| Crystal | Case | Theory | q<sub>Hirshfeld</sub>(Rh) [e] | net Hirshfeld charge on the C₅H₅ ligand [e] | Hirshfeld charge on the vinyltrimethylsilane ligand [e] |
|---|---|---|---|---|---|
| gaseous RhCp(vtms) | name: (cyclopentadienyl)(vinyltrimethylsilane)rhodium | ωB97X-D3(BJ) | 0.31 | -0.11 | -0.20 |